[GGA-PBEsol] MgB2SiN4 [#121]: elastic constant C33 = 466.9 GPa, elastic constant C44 = 198.9 GPa, Poisson's ratio (Hill average) = 0.246, longitudinal speed of sound in a polycrystal = 11.97 km/s, transverse speed of sound in a polycrystal = 6.951 km/s, elastic Debye temperature = 1145 K
[HSE06] δ-Ni2Al3 [P-3m1]: elastic constant C33 = 308.1 GPa, elastic constant C44 = 98.24 GPa, Poisson's ratio (Hill average) = 0.222, longitudinal speed of sound in a polycrystal = 7.481 km/s, transverse speed of sound in a polycrystal = 4.474 km/s, elastic Debye temperature = 618.9 K
[HSE06] ReNi4 [#87]: elastic constant C33 = 384.7 GPa, elastic constant C44 = 179.5 GPa, Poisson's ratio (Hill average) = 0.294, longitudinal speed of sound in a polycrystal = 5.916 km/s, transverse speed of sound in a polycrystal = 3.193 km/s, elastic Debye temperature = 476.2 K
[r²SCAN] Sr2LaTaO6 [#148], lattice fixed to that of Ba2LaTaO6: elastic constant C33 = 172.1 GPa, elastic constant C44 = 46.53 GPa, Poisson's ratio (Hill average) = 0.280, longitudinal speed of sound in a polycrystal = 5.257 km/s, transverse speed of sound in a polycrystal = 2.906 km/s, elastic Debye temperature = 381.0 K